Simulation summary

Compound  Space group  Functional  Computed minimum direct band gap [eV]
Rb$_4$O$_8$ICl$_3$  Imm2, No. 44  HSE06  3.107